Q: What does linear response in r2SCAN give for HfWSi [Pnma]?
A: The electron-phonon coupling λ in r2SCAN is 0.32.

Task: estimate the linear response in r2SCAN result for TmPt7Sb2 [No. 139].
Answer: electron-phonon coupling λ in r2SCAN 0.20

Q: What does linear response in r2SCAN give for Ti3C2N [No. 71]?
A: The electron-phonon coupling λ in r2SCAN is 0.38.

Task: estimate the linear response in r2SCAN result for CuIn2Se4 [No. 227].
Answer: electron-phonon coupling λ in r2SCAN 0.17